{"compound": "CuSbS3", "space_group": "P21/c", "method": "an independent-particle absorption spectrum (r²SCAN+rVV10, shifted to HSE06's gap)", "photovoltaic efficiency limit for an absorber thickness of 30 nm [%]": 12.4, "calculated offset of the absorption edge above Eg [eV]": 0.15, "589 nm birefringence": 0.836, "n at 589 nm": 3.98}